Simulation summary

| crystal | method | theoretical band-gap energy [eV] | expt. |
|---|---|---|---|
| coesite (silicon dioxide) | GW (G₀W₀@r²SCAN) | 8.97 | SiO2 (α-quartz, P3121): band gap = 8.9 eV |